Ti3Sn in Pm-3m by r2SCAN+D3(BJ) -> density of states within about 0.4 eV of the Fermi level 1.346 states/eV per atom
Mg2IrSi2 in P4/mbm, (100) surface, 15.5 Å film by MS1 -> work function 4.11 eV
monoclinic Ga2Se5 in #12, two-dimensional (2D) nanosheet, 1L nanosheet by r2SCAN+D4 -> ionization potential 5.65 eV
WCoGe in P-62m, (10-10) surface, 20.7 Å film by PBEsol -> net moment 0.28 μB per atom
cubic AuLa2Ge(110) surface in #225, 7.9-Å-thick slab by PBEsol -> calculated band gap 0.00 eV
FeRuTi6, (100) surface slab, ~11 Å thick ({110} of the parent tetragonal lattice) by PBEsol -> lattice constant a 4.230 Å, lattice constant b 13.33 Å, mean distance to the nearest neighbour 2.559 Å, height between the outermost atoms 8.441 Å
monoclinic SnGe5Se3Te2S in #8 by HSE06 -> calculated band gap 0.44 eV
PtSn2S4Se2, neutral missing S atom (site 2 of 4) in a sheet, relative to the pure elements, supercell of 27 atoms by PET-OMat-S (machine-learned potential) -> defect formation energy 1.69 eV